{"formula": "SnGeSb4Se8", "case": "ultrathin sheet", "xc": "LDA", "remark": "doubtful", "valence band maximum below the vacuum level [eV]": 5.44}
{"formula": "MgO", "sg": "Fm-3m", "case": "(110) surface, 17.9 Å film", "xc": "r²SCAN+rVV10", "valence band maximum below the vacuum level [eV]": 4.87, "measured": "MgO (Fm-3m): ionisation energy = 6.7 eV (MIES)"}
{"formula": "tin(IV) oxide (SnO2)", "sg": "P3221, no. 154", "case": "(0001) surface, 12.5 Å thick", "xc": "HSE06@PBE", "valence band maximum below the vacuum level [eV]": 8.63, "measured": "SnO2 (P42/mnm): ionisation energy = 8.6 eV"}
{"formula": "SnSeS", "case": "ultrathin sheet", "xc": "r²SCAN+D3(BJ)-ATM", "valence band maximum below the vacuum level [eV]": 6.48}